First-principles data

Formula; System; Method; Remark; Shortest H···S hydrogen-bond distance (surface O-H donor) [angstrom]; Largest change in S-C bond length on adsorption [angstrom]
HexSH adsorbed on amorphous SiO2 with 4.1 OH per nm²; non-dissociative adsorption, θ = 0.69 nm⁻²; r²SCAN+rVV10; "one small patch, and a learned potential made the glass; the surface is metastable, as it has a lower form"; 2.22; 0.011